Task: estimate the PBEsol+DMFT result for the (100) surface of SrIrNiSb2 [P4/nmm] (6.8 Å film).
Answer: largest local d moment surviving at long times in the paramagnet 0.135 Bohr magnetons, max. instantaneous d moment 0.980 Bohr magnetons and effective mass enhancement 1.236

Task: estimate the PBEsol+DMFT result for IrCoSb$_{2}$O$_{8}$ [P$\bar{1}$].
Answer: largest local d moment surviving at long times in the paramagnet 0.174 Bohr magnetons, max. instantaneous d moment 1.263 Bohr magnetons and effective mass enhancement 1.076

Task: estimate the PBEsol+DMFT result for the palladium bismuth arsenide Pd$_{5}$BiAs [P4/mmm].
Answer: largest local d moment surviving at long times in the paramagnet 0.025 Bohr magnetons and max. instantaneous d moment 0.714 Bohr magnetons

Task: estimate the PBEsol+DMFT result for the manganese aluminum germanide MnAl$_{2}$Ge [Cmcm].
Answer: largest local d moment surviving at long times in the paramagnet 0.654 Bohr magnetons, max. instantaneous d moment 1.963 Bohr magnetons and effective mass enhancement 1.912

Task: estimate the PBEsol+DMFT result for the strontium niobium oxide SrNbO$_{3}$ [R$\bar{3}$c].
Answer: largest local d moment surviving at long times in the paramagnet 0.154 Bohr magnetons and max. instantaneous d moment 1.494 Bohr magnetons

Q: What does PBEsol+DMFT give for the (0001) facet of nickel gold antimonide Ni$_{3}$AuSb$_{8}$ [R$\bar{3}$] (3.6 Å film)?
A: The largest local d moment surviving at long times in the paramagnet is 0.031 Bohr magnetons, the max. instantaneous d moment is 0.953 Bohr magnetons and the effective mass enhancement is 1.055.

Q: What does PBEsol+DMFT give for Ba2V2Ni2As3P [C2]?
A: The largest local d moment surviving at long times in the paramagnet is 0.990 Bohr magnetons, the max. instantaneous d moment is 2.108 Bohr magnetons and the effective mass enhancement is 1.971.

Task: estimate the PBEsol+DMFT result for the (100) surface of CrAsTe [Pca21] (6.3 Å film).
Answer: largest local d moment surviving at long times in the paramagnet 3.577 Bohr magnetons and max. instantaneous d moment 3.766 Bohr magnetons

Q: What does PBEsol+DMFT give for TiMnPtAl intermetallic [F$\bar{4}$3m]?
A: The largest local d moment surviving at long times in the paramagnet is 0.138 Bohr magnetons and the max. instantaneous d moment is 1.749 Bohr magnetons.

Q: What does PBEsol+DMFT give for a substitutional Pb impurity at the Ag site (Pb$_{\mathrm{Ag}}$) in silver manganese tin selenide AgMnSnSe$_{4}$ [Imma] (1 in 4)?
A: The largest local d moment surviving at long times in the paramagnet is 3.609 Bohr magnetons and the max. instantaneous d moment is 3.784 Bohr magnetons.

Task: estimate the PBEsol+DMFT result for the barium yttrium iron oxide Ba$_{2}$YFe$_{3}$O$_{8}$ [P4/mmm] (remark: not the ground state).
Answer: largest local d moment surviving at long times in the paramagnet 4.654 Bohr magnetons and max. instantaneous d moment 4.686 Bohr magnetons

Q: What does PBEsol+DMFT give for Cu3NiSe4 [P-43m]?
A: The largest local d moment surviving at long times in the paramagnet is 0.187 Bohr magnetons, the max. instantaneous d moment is 1.118 Bohr magnetons and the effective mass enhancement is 1.177.

Task: estimate the PBEsol+DMFT result for Fe7Co [I4/mmm].
Answer: largest local d moment surviving at long times in the paramagnet 2.032 Bohr magnetons and max. instantaneous d moment 2.472 Bohr magnetons

Q: What does PBEsol+DMFT give for Co$_{2}$Ni$_{3}$Pt$_{5}$Cu$_{6}$ intermetallic [P1]?
A: The largest local d moment surviving at long times in the paramagnet is 1.311 Bohr magnetons, the max. instantaneous d moment is 1.777 Bohr magnetons and the effective mass enhancement is 2.303.

Q: What does PBEsol+DMFT give for MnCo7 [Fm-3m]?
A: The largest local d moment surviving at long times in the paramagnet is 2.239 Bohr magnetons and the max. instantaneous d moment is 2.837 Bohr magnetons.

Task: estimate the PBEsol+DMFT result for Ti$_{4}$MnCo$_{3}$ intermetallic [P4/mmm].
Answer: largest local d moment surviving at long times in the paramagnet 0.353 Bohr magnetons, max. instantaneous d moment 1.795 Bohr magnetons and effective mass enhancement 1.438